HISS+SOC gives Si2CN4 (No. 41) a calculated largest Eg near the Fermi energy of 6.468 eV and a calculated E_LUMO − E_HOMO of 6.468 eV.

M05-2X gives iodine replacing chlorine (2-fold site) in cesium strontium chloride (No. 127) (on 1 of 18 sublattice sites) a calculated largest Eg near the Fermi energy of 8.262 eV and a calculated E_LUMO − E_HOMO of 8.262 eV.

r2SCAN+D3(BJ)-ATM predicts that zinc replacing aluminum (site 3 of 4) in ordered AlP0.25As0.75 (No. 31) (on 1 of 16 sublattice sites) has a calculated largest Eg near the Fermi energy of 1.715 eV and a calculated E_LUMO − E_HOMO of 0.000 eV.

r²SCAN predicts that phosphorus replacing selenium in CdAl2S3Se (No. 1) (on 1 of 5 sublattice sites) has a calculated largest Eg near the Fermi energy of 1.578 eV and a calculated E_LUMO − E_HOMO of 1.578 eV.